We ran GW (G0W0 from PBE) on cassiterite (O2Sn) (+3% biaxial strain in the (001) plane) and found that its theoretical direct band gap is 2.149 eV. Measurements on unstrained O2Sn (tetragonal, P42/mnm) find a band gap of 3.6 eV.